First-principles data

Within r²SCAN with HSE06 band edges, a Pt vacancy in PtZnSr3O6 (R-3c, no. 167) (remark: further charges may be stable) is found to have a unpaired electrons (charge +2) of 0.00, a unpaired electrons (charge 0) of 0.00, a unpaired electrons (charge -3) of 1 and a unpaired electrons (charge -4) of 0.00. Within HSE, Mg incorporated on the Ga sublattice in α-GaPO4 (remark: further charges may be stable) is found to have a transition level above valence band (0/-1) of 1.12 eV and a transition level below conduction band (0/-1) of 5.57 eV. BiRbCs2F6 (1 0 0) (Fm-3m, no. 225) (a half layer of Cs termination above F) was studied in r²SCAN, where its outer atoms move out from slab middle (Cs) equals -0.68 Å. Within HSE, Sb on Ge's site in β-GeSe2 (P21/c) (site 4e at 0.16 0.5 0.3) is found to have an emission width at 300 K (electron capture at charge +1) of 0.41 eV. Within HSE, Al2Ag2Se3S (2 0 -1) (C2, no. 5) (Ag termination above S, from the bulk band edges) is found to have an ionization energy of 6.3 eV. An isolated Pd impurity in L12 Ni3Fe was studied in r²SCAN (remark: it replaces Ni), where its heat of solution at saturation equals 0.34 eV, its change of volume equals 5.3 Å³ per solute atom and its solute moment equals 0.3 μB. A neutral Nb vacancy in NbCa2N3 (C2/c, no. 15) (Nb-rich) was studied in r²SCAN, where its formation energy equals 8.7 eV. A H interstitial in NbO5As (P4/n, no. 85) was studied in HSE, where its transition level above valence band (+1/0) equals 3.84 eV, its transition level below conduction band (+1/0) equals 1.00 eV, its transition level above valence band (0/-1) equals 3.94 eV and its transition level below conduction band (0/-1) equals 0.90 eV. A pair made of N incorporated on the O sublattice and F incorporated on the O sublattice in alpha-Al2O3 (R-3c, no. 167) was studied in HSE (remark: F_O–N_O(+4) may not be converged; the host may rearrange around F_O–N_O(+4)), where its transition level above valence band (+4/+3) equals 0.59 eV and its transition level below conduction band (+4/+3) equals 7.52 eV. Within r²SCAN, Ca on Al's site next to Li on Al's site in wurtzite AlN (P63mc) (remark: the host may rearrange around Ca_Al–Li_Al(+2); the host may rearrange around Ca_Al–Li_Al(+1)) is found to have a transition level above valence band (+2/+1) of -0.35 eV. Cl incorporated on the Te sublattice in α-GeTe (R3m, no. 160) (in the growth that favours it most) was studied in r²SCAN+rVV10 with HSE06 band edges (remark: further charges may be stable), where its formation energy with Fermi level in mid gap equals 1.11 eV. Within r²SCAN+rVV10 with HSE06 band edges, F on Se's site in Cs2CdSn3Se8 (P212121) (site 4a at 0.24 0.63 0.16) (remark: further charges may be stable) is found to have a transition level above valence band (+1/-1) of 1.51 eV and a transition level below conduction band (+1/-1) of 0.51 eV.